Calculated properties

formula, space group, case, functional, remark, result, experimental value
zinc-blende silicon carbide, -, B replacing Si, DD-RSH-CAM, this charge state isn't settled, "distance from the B atom to its nearest neighbour, C (charge 0) 1.74 Å; displacement of the B atom from the lattice site (charge 0) 0.02 Å", -
β-gallium oxide, C2/m, "Mg replacing Ga, minimum-energy configuration at every charge state", HSE, not checked against measurements, transition level above valence band (0/-1) 0.80 eV; pressure coefficient of the transition level's height above the valence band (0/-1) -6 meV/GPa; pressure coefficient of the transition level's depth below the conduction band (0/-1) 52 meV/GPa, "Ga2O3 (β, C2/m): defect level above the valence band = 1.05 eV (for Mg, acceptor, peak specific to Mg doping, approximate, PICTS)"
a-InGaZnO (In:Ga:Zn = 4:2:3), -, "O atom (bonded to 2 In and 2 Ga; to 2 In and 1 Ga without the defect; 3.21 Å from the defect) at an O vacancy (charge 0; the missing O was bonded to 2 In and 1 Ga; nearest metals Ga at 1.6 Å, In at 1.8 Å, In at 1.9 Å, In at 3.1 Å and Ga at 3.3 Å)", r²SCAN, not checked against measurements; a learned potential made the glass; with the core hole its sign may differ, initial-state O 1s binding-energy shift (relative to its element's mean in the defect-free film) 0.37 eV; initial-state O 1s binding-energy shift (relative to the same atom without the defect) 0.07 eV, -
amorphous SiBCN with 8 at.% H (Si₂₈B₂₄N₅₄C₈H₁₀ model), -, "reaction B-N + NH3 → B-NH2 + H-N of one molecule with one B-N bond, reaction at one typical bond 1.45 Å long, with 2 N and 1 C around the attacked boron and 1 B and 2 Si around the outgoing nitrogen, whose remaining bonds lie 104° and 116° from the reacting bond", rev-vdW-DF2 on r²SCAN+rVV10 geometries, not checked against measurements; the glass is a bond-switching model; other bonds change too; this glass's gap and easiest reactions may be those of defects, energy of the molecule beside the bond before it reacts (relative to the free gas and the empty glass) -1.31 eV, -
clean copper (111) surface, -, "reaction Hf(NMe2)4 → C8H23HfN4* + H* (by C-H scission; Hf(NMe2)4 = tetrakis(dimethylamido)hafnium) at a full inhibitor layer of (dimethylamino)dimethyl(octyl)silane (bound by SiMe2(nOct)(NMe2) → SiC12H28N* + ½ H2; 1.3 per nm²), supercell area 1.48 nm², p_gas = 10 Pa", transition-state theory on optB88-vdW//r²SCAN+rVV10, "not checked against measurements; an unconfirmed saddle; the inhibitors move aside, over an unknown barrier; with estimated vibrations", Arrhenius activation energy of the reaction from the adsorbed state (250 °C) 1.27 eV; log10 of the rate constant of the reaction from the adsorbed state in s⁻¹ (250 °C) -2.3; log10 of the reaction probability per collision (250 °C) -15.0, -
SiMe3(OH) adsorbed on amorphous SiO2 with 4.1 OH per nm², -, "coverage 0.69 per nm², intact", ωB97M-V//r²SCAN+rVV10, "the same calculation in r2SCAN+rVV10 missed its lab check; one small patch, and a learned potential made the glass; the surface is metastable, as it has a lower form", adsorption energy (negative if bound) -1.11 eV, -
Sr-doped anatase TiO₂ with 2 Sr substituting for Ti and 2 oxygen vacancies per 8 formula units, -, "most stable arrangement identified, cell fully relaxed at 0 GPa", GGA-PBEsol, the same calculation in r2SCAN+rVV10 missed its lab check; the rutile cell is probably only metastable; the rutile cell is partly reconstructed; functionals give different forms of the rutile cell; the anatase cell is probably only metastable; the anatase cell is partly reconstructed; these methods wrongly put other TiO2 phases below rutile, energy relative to the rutile phase -100.9 meV per formula unit, -
MoN (molybdenum mononitride), Pnma, "one H atom captured by the N monovacancy, nearest neighbors of H: 6 Mo", r²SCAN+rVV10 on rescaled r²SCAN geometries, not checked against measurements, "binding energy of interstitial H to the vacancy (positive if they attract, without zero-point energy) 2.21 eV; binding energy of interstitial H to the vacancy (positive if they attract, with zero-point energy from r2SCAN) 2.34 eV", -
"Mo(CO)₆ + CH₃CH₂I + H₂ thermal ALD of Mo on an Mo(110) substrate, reactants dosed in the order listed", -, "doses: 10 Pa for 2 s then 100 Pa for 10 s then 100 Pa for 10 s, with 5 s purges", a mean-field microkinetic model on r²SCAN+rVV10//rev-vdW-DF2 (worse than guessing on published processes), "this model missed its lab check; the model has no sink for the precursor's carbon, so any that stays limits growth; saturation is unsure, as dense layers rebuild the surface; no growth of Mo, with solid C favoured; that may be false, as this functional puts deposition too far uphill; not yet steady", net Mo growth per cycle (100 °C) 0.0077 atoms/nm², -
amorphous Al2O3 with 7.2 OH per nm², -, "reaction O-H* + RuCpEt(CO)2 → O-Ru(C5H5)(CO)2* + C2H6 (RuCpEt(CO)2 = dicarbonyl(cyclopentadienyl)(ethyl)ruthenium), 1.11 nm² cell, gas at 10 Pa", transition-state theory on r²SCAN+rVV10, this method missed its lab check on sticking probabilities; includes a surface proton's move; one patch of a glass that a learned potential made; the saddle may be that of another motion; the slab has a lower form; with estimated vibrations, log10 of the prefactor of the reaction from the adsorbed state in s⁻¹ (250 °C) 12.7; log10 of the rate constant of the reaction from the adsorbed state in s⁻¹ (250 °C) -3.7, -
2H-WS₂ (P63/mmc) substitutionally doped with chlorine to 5.7×10²⁰ cm⁻³ (1.56% of the sulfur sites), -, "layered bulk crystal, periodic neutral dopants, pristine r2SCAN+rVV10 cell, no SOC", r²SCAN on r²SCAN+rVV10 geometries, not checked against measurements, magnetic moment per dopant 0.17 μB; magnetic moment on Cl 0.01 μB; magnetic moment on Cl's neighbors 0.10 μB, -
"stack of ZrO₂ (monoclinic, (010) orientation) between TiN(001) electrodes with its oxygen content raised by 5.5 atoms/nm²", -, O atom (bonded to 1 Al at 2.00 Å and 5 Ti at 2.23 to 2.38 Å; bonded to the added Al; in the electrode's outer plane) at Al on N's site (2.0 Å into the monoclinic ZrO2(010) from the electrode's outer plane) in a stack, PBEsol ΔSCF on r²SCAN geometries, atoms' shifts narrowly missed their lab check; one small model of the interface; includes a wider rearrangement of the stack; atoms move off their sites, core-level O 1s binding-energy shift (relative to the same atom without the defect) 1.05 eV; initial-state part of the O 1s shift (relative to the same atom without the defect) 1.05 eV; final-state (screening) part of the O 1s shift (relative to the same atom without the defect) 0.00 eV, -